GGA-PBEsol gives ordered InTe0.75S0.25 [Fmm2] a theoretical band gap of 0.0 eV.
r²SCAN predicts that Ca4AuAgN2 [Amm2] (remark: doubtful: the gap is so narrow that the bands may be crossed or inverted) has a theoretical band gap of 0.1 eV.
SevenNet-0 (machine-learned potential) predicts that YSeF [P-6m2] has an elastic constant C44 of 29.09 GPa and a Poisson's ratio (Hill average) of 0.329.
GGA-PBEsol predicts that the (100) surface plane of LaPd5Al2 [I4/mmm] (film 8.3 angstroms in thickness) has a density of states within about 0.2 eV of the Fermi level of 0.468 states/eV per atom.